Crystal & Symmetry & Case & experimental value & Theory & Remark & Calculated band gap [eV] \\
\hline
PdSe2 & C2/m & - & PdSe2 (orthorhombic, Pbca): band gap = 0.4 eV (polycrystal, thermal gap, p-type) & hybrid DFT (HSE06) & - & 0.00 \\
Bi2MgSn & No. 122 & at 6 GPa & - & DFT (LDA) & - & 0.00 \\
ordered HfS1.5Te0.5 & No. 156 & - & - & vdW-DF3-opt2 & - & 0.00 \\
InSc2Al4N7 & R3m & +1% biaxial strain in the (0001) plane & - & GW (G₀W₀@HSE06) & - & 3.04 \\
LaBi & Pm-3m & - & LaBi (NaCl type, Fm-3m): band gap = 0 eV (a metal, no gap) & HSE12s & - & 0.00 \\
Mn2RhSe4 & C2/m & spins 120° spiral & - & AM05 & - & 0.00 \\
Ag6HfMg3Ti2 & No. 65 & +2% strain applied along the [100] axis & - & hybrid DFT (HSE06) & - & 0.00 \\
Sc2O3 (scandia) & No. 60 & - & Sc2O3 (cubic, Ia-3): band gap = 6.0 eV & hybrid DFT (HSE06) & - & 5.41 \\
AlIrLiNb & No. 129 & - & - & HISS & - & 0.00 \\
Mo2S3 (dimolybdenum trisulfide) & No. 11 & +0.5% strain applied along the [010] axis & - & mBEEF & - & 0.00 \\
BaSrHfS4 & Cmmm & - & - & vdW-DF3-opt2 & - & 0.70 \\
CoGe2NiSi2 & No. 160 & biaxial ε∥ = +2%, (0001) plane & - & rMS-RPBEl & - & 0.00 \\
Ge2Mn3Pb & No. 191 & - & - & PBEsol+SOC & - & 0.00 \\
MoSe8Sn3 & No. 156 & at the lattice parameters of MoSn3S8 & - & r²SCAN+rVV10 & - & 0.00 \\
B19 PtV & No. 51 & at 10 GPa & - & DFT (LDA) & - & 0.00 \\
ordered Mg0.625Zn0.375S & No. 6 & - & - & revPBE0 & - & 4.74 \\
HgN2 & No. 12 & at 0.5 GPa & - & hybrid DFT (HSE06) & - & 0.41 \\
S10SnTi4 & No. 12 & biaxial ε∥ = +2.4%, (001) plane & - & HSE06+D3 & - & 0.96 \\
Ag2NiSn & No. 129 & - & - & DFT (LDA) & - & 0.00 \\
Zn2TiO4 (zinc orthotitanate) & No. 91 & - & Zn2TiO4 (cubic inverse spinel, Fd-3m): optical gap = 3.56 eV (direct Tauc plot, phase assigned within multiphase powder, diffuse reflectance Tauc plot) & hybrid DFT (HSE06) & - & 4.21 \\
rocksalt terbium monotelluride & - & - & - & hybrid DFT (HSE06) & - & 0.00 \\
C3Cl3N3 & No. 15 & at 8 GPa & - & DD-r²SCANH & - & 5.88 \\
GeLi2Te3 & No. 8 & Cm-type ordering & - & DFT-PBEsol & - & 0.38 \\
CaCu6As2 & P4/mmm & +1.12% shear strain between [110] and [001] & - & SCAN+rVV10 & - & 0.00 \\
ZnGeO3 & P21/m & - & - & LC-ωPBE & - & 9.12 \\
C26H12Br4FeO2S12 & No. 15 & biaxially strained by +2% in the (001) plane, cell otherwise fixed & - & rVV10 & - & 0.00 \\
CHf4O & No. 74 & - & - & hybrid DFT (HSE06) & - & 0.00 \\
CoPtRu5Ta5 & No. 44 & - & - & hybrid DFT (HSE06) & - & 0.00 \\
SSe2Te3Zn6 & No. 25 & - & - & M06-SX & - & 1.95 \\
C6H12N3OP & No. 160 & at 4 GPa & - & PBEsol+D3(BJ) & - & 3.85 \\
C6N6O3 & P21 & at 6 GPa & - & HSE06+D3 & doubtful: it relaxed to a cell whose proportions differ from the given one's by over 8% & 3.55 \\
AuGa2Pd & No. 123 & - & - & HSE03 & - & 0.00 \\